[DFT (r2SCAN)] HfO2 (Pca21), Y substituting for Hf, 12.5% Y: lattice constant a = 5.241 Å, lattice constant b = 5.105 Å, lattice constant c = 5.128 Å, mean distance from the doped site to its 7 nearest neighbours = 2.293 Å, change in volume per atom = 2.745 %
[DFT (r2SCAN)] BaPdSi3(100) slab (#107), 8.7 Å thick layer: calculated band gap = 0.00 eV
[DFT (PBEsol)] VPt3 (Pm-3m), Mg substituting for Pt, 4.17% Mg (remark: doubtful: the k-mesh, or the interpolation on it, may be too coarse): net spin moment of the cell = 11.47 μB
[DFT (PBEsol)] Fr2AgSbCl6 (#225), neutral interstitial oxygen (O_i), simulation box of 30 atoms: net spin moment of the cell = 2 μB, largest spin moment on one atom = 1.508 μB
[MGGAC] BaGa2Al4(110) slab (#65), 8.6 Å thick layer: work function = 4.05 eV
[N12] SiGe3C4 (#38): hole mass (harmonic mean over directions) = 1.367 m_e, shear modulus (Hill average) = 135.8 GPa, Young's modulus (Hill average) = 328.2 GPa, energy of mixing from SiC and GeC in the P42/mnm structure = 11.55 meV/atom, Poisson's ratio (Hill average) = 0.208, Vickers hardness (empirical estimate) = 20.51 GPa
[hybrid DFT (HSE06)] Bi2TaNbO8 (#3): median energy of the optical transitions = 7.495 eV
[r2SCAN+D3(BJ)-ATM+SOC] CdZn3Te4 (#160), neutral cadmium antisite on the tellurium site (CdTe) (site 4 of 4), 32-atom cell, μi = μi(pure element) (remark: doubtful: it includes the strain energy of another functional's geometry): formation energy = 3.41 eV
[hybrid DFT (HSE06)] TiV2, (110) film, about 9 Å thick, with Sc for the outermost Ti: work function = 3.98 eV
[hybrid DFT (HSE06)] Cu3Sn(111) slab (#221), 8.8 Å thick layer: work function = 4.59 eV
[PET-MAD-S 1.6 (machine-learned potential)] Ta2W2C3Si (#12): formation energy = -0.08 eV per atom
[hybrid DFT (HSE06)] Ti2PdCu2Zn2 (#166): magnetic moment = 0.18 μB per atom
[DFT (PBEsol)] IrRhZnSn, thin film exposing the (110) face, approximately 9 Å thick, with Co on the outermost Ir sites: mean distance to the nearest neighbour = 2.587 Å, height between the outermost atoms = 6.897 Å, distance from a replaced site to the nearest atom of the rest of the film = 2.491 Å
[GW (G0W0@r2SCAN)] Sr2AsI, thin film exposing the (11-20) face, thickness t ≈ 9 Å (ordered-cell indices): calculated smallest direct gap = 2.440 eV
[DFT (r2SCAN)] CaGeSeO6(11-20) slab (#149), 7.3 Å thick layer: surface energy = 1.14 J/m²
[DFT (PBEsol)] MnFeAu4Ag12 (P-1): energy of mixing from MnAu2Ag6 and FeAu2Ag6 in the C2/m structure = -1.228 meV/atom, Poisson's ratio (Hill average) = 0.373, longitudinal speed of sound in a polycrystal = 3.827 km/s, transverse speed of sound in a polycrystal = 1.724 km/s, elastic Debye temperature = 228.0 K
[HISS] Ti3Cu4Si2 (P-62m), (10-10) surface, 5.2 Å film (remark: doubtful: it includes the strain energy of another functional's geometry): surface energy = 2.50 J/m²
[DFT (PBEsol)] NaGeSbTe3 (#8): volume = 29.1 Å³ per atom
[DFT (r2SCAN)] L12 Cu3Zn(111) slab, 6.3 Å thick layer: mean distance to the nearest neighbour = 2.543 Å, distance between the film's outermost nuclei = 4.457 Å, shortest distance between two atoms = 2.537 Å
[hybrid DFT (HSE06)] YCu3Al2 (#191), neutral copper monovacancy (VCu), 36-atom cell, μi = μi(pure element) (remark: doubtful: it includes the strain energy of another functional's geometry): formation energy = 1.51 eV
[PET-OMAD-S (machine-learned potential)] Ba3Zn2Sn2 (#12), aluminum replacing zinc (AlZn), 1/8 substitution: substitution energy = 0.05 eV
[SevenNet-l3i5 (machine-learned potential)] Mo4AlS8(001) slab (#119), 9.7 Å thick layer: surface energy = 0.44 J/m²
[hybrid DFT (HSE06)] Au8CuGe2(010) slab (#12), 10.6 Å thick layer: work function = 4.85 eV
[DFT (r2SCAN)] layered lithium niobite, cobalt replacing niobium (CoNb), 25% Co-doped: lattice constant a = 2.896 Å, lattice constant c = 10.31 Å, mean distance from the doped site to its 6 nearest neighbours = 2.068 Å, change in volume per atom = -1.707 %